At the HSE06-D3(BJ)//r²SCAN+rVV10 level, the reaction O-H* + Zr(NEtMe)4 → O-Zr(NEtMe)3* + HNEtMe (first ligand exchange) on InGaZnO$_4$ (amorphous, OH coverage 6.9 nm⁻²) (1.16 nm² cell) (remark: not checked against measurements; one patch of a glass that a learned potential made) shows a ΔE$_{rxn}$ (separated reactants → separated products, best site found) of -2.42 eV.